Computed values

wolframite-type ScTaO4 | PET-OMAD-S (machine-learned potential) | volume: 12 Å^3/atom
Fe2CoPt in Cmcm | SevenNet-l3i5 (machine-learned potential) (remark: doubtful: it relaxed to a cell whose proportions differ from the given one's by over 8%) | volume: 12 Å^3/atom